Task: estimate the r2SCAN meta-GGA result for orthorhombic Pb2GaNbO6 (#36).
Answer: total magnetic moment per atom 0.00 μ_B/atom

Task: estimate the DFT (PBEsol) result for LiNiZn (Imm2).
Answer: total magnetic moment per atom 0.00 μ_B/atom

Q: What does r2SCAN meta-GGA give for tetragonal NaTi2N3 (#139)?
A: The total magnetic moment per atom is 0.00 μ_B/atom.

Task: estimate the r2SCAN+rVV10 result for cubic antiperovskite Sr3SbN.
Answer: total magnetic moment per atom 0.00 μ_B/atom

Q: What does rev-vdW-DF2 give for trigonal LuAsOI (#164)?
A: The total magnetic moment per atom is 0.00 μ_B/atom.

Q: What does r2SCAN meta-GGA give for tetragonal TmPt4Al (#139) (remark: 4f moments left out)?
A: The total magnetic moment per atom is 0.00 μ_B/atom.

Q: What does r2SCAN meta-GGA give for tetragonal SrLaNi4As2P2 (#123)?
A: The total magnetic moment per atom is 0.00 μ_B/atom.

Task: estimate the r2SCAN+rVV10 result for tetragonal Na2MgP (#129).
Answer: total magnetic moment per atom 0.00 μ_B/atom

Q: What does r2SCAN meta-GGA give for rhombohedral RbRh2TaO6 (#148)?
A: The total magnetic moment per atom is 0.00 μ_B/atom.

Task: estimate the r2SCAN meta-GGA result for orthorhombic Na3InSiO5 (#33).
Answer: total magnetic moment per atom 0.00 μ_B/atom

Q: What does r2SCAN meta-GGA give for monoclinic CsSb2F7 (#5)?
A: The total magnetic moment per atom is 0.00 μ_B/atom.

Q: What does r2SCAN meta-GGA give for B1 scandium arsenide?
A: The total magnetic moment per atom is 0.00 μ_B/atom.

Task: estimate the DFT (PBE) result for hexagonal YAl4B (#191).
Answer: total magnetic moment per atom 0.00 μ_B/atom

Q: What does r2SCAN meta-GGA give for cubic Os2HfGa (#225)?
A: The total magnetic moment per atom is 0.00 μ_B/atom.

Q: What does r2SCAN meta-GGA give for tetragonal Y2InGe2 (#127)?
A: The total magnetic moment per atom is 0.00 μ_B/atom.

Task: estimate the r2SCAN meta-GGA result for tetragonal TcOs3Pt2Be2 (#99).
Answer: total magnetic moment per atom 0.00 μ_B/atom

Q: What does r2SCAN meta-GGA give for cubic ScHf3BN3 (#221)?
A: The total magnetic moment per atom is 0.00 μ_B/atom.

Task: estimate the r2SCAN meta-GGA result for TbAgPo2 (P212121) (remark: 4f moments left out).
Answer: total magnetic moment per atom 0.00 μ_B/atom

Task: estimate the r2SCAN+rVV10 result for Rb2CuRhBr6 (P-3m1).
Answer: total magnetic moment per atom 0.00 μ_B/atom

Task: estimate the r2SCAN meta-GGA result for orthorhombic Mo2ReAlSi5 (#42).
Answer: total magnetic moment per atom 0.00 μ_B/atom

Q: What does r2SCAN meta-GGA give for tetragonal Ti4Nb2O7 (#139)?
A: The total magnetic moment per atom is 0.00 μ_B/atom.

Task: estimate the r2SCAN meta-GGA result for orthorhombic BeUO4 (#63).
Answer: total magnetic moment per atom 0.00 μ_B/atom

Q: What does r2SCAN meta-GGA give for hexagonal ThRhSi (#194)?
A: The total magnetic moment per atom is 0.00 μ_B/atom.

Task: estimate the r2SCAN meta-GGA result for rhombohedral Li4HgP2 (#160).
Answer: total magnetic moment per atom 0.00 μ_B/atom

Q: What does r2SCAN+D4 give for trigonal HgTaO3 (#162)?
A: The total magnetic moment per atom is 0.00 μ_B/atom.

Q: What does r2SCAN meta-GGA give for trigonal Y4MgGe3 (#162)?
A: The total magnetic moment per atom is 0.00 μ_B/atom.

Task: estimate the r2SCAN+rVV10 result for Al2O2Se (Cmc21).
Answer: total magnetic moment per atom 0.00 μ_B/atom

Task: estimate the r2SCAN meta-GGA result for monoclinic Ba3ZrO5 (#15).
Answer: total magnetic moment per atom 0.00 μ_B/atom

Task: estimate the r2SCAN meta-GGA result for antiperovskite La3SnC.
Answer: total magnetic moment per atom 0.00 μ_B/atom

Q: What does r2SCAN meta-GGA give for Mg2ZnP2 (P2/m)?
A: The total magnetic moment per atom is 0.00 μ_B/atom.

Q: What does r2SCAN meta-GGA give for orthorhombic CeThOs4B4 (#22) (remark: the magnetic order is undecided)?
A: The total magnetic moment per atom is 0.06 μ_B/atom.

Task: estimate the r2SCAN+rVV10 result for Li2S (P42/mnm).
Answer: total magnetic moment per atom 0.00 μ_B/atom